First-principles data

Crystal	Functional	Remark	Sample-to-sample standard deviation of the diffusion activation energy, charge +2, 100–400 °C [eV]
an O vacancy in amorphous In-Ga-Zn oxide (In:Ga:Zn = 2:1:2)	DD-PBE0 + transition-state theory with r2SCAN prefactors	a learned potential made the glass; not checked against measurements	0.12
an O vacancy in amorphous In-Ga oxide (In:Ga = 1:5)	HISS + transition-state theory with r2SCAN prefactors	a learned potential made the glass; not checked against measurements	0.30